## C1 K1 N1 S1, slab model of the (010) surface, about 13 Å thick, with Te for the outermost S
rVV10 results
valence band maximum below the vacuum level: 5.61 eV